Simulation summary

Task: estimate the PET-OMat-S (machine-learned potential) result for the (110) face of Si-III (H-terminated 4.7 Å slab).
Answer: surface energy relative to the bulk and H2 molecules -0.011 J/m²

Task: estimate the vdW-DF-C09 result for a neutral Sb monovacancy (next to 1 Ga and 3 In) in trigonal indium gallium antimonide In2GaSb3 (P3m1, #156) (24 atoms per supercell).
Answer: density of states within about 0.4 eV of the Fermi level 0.147 states/eV per atom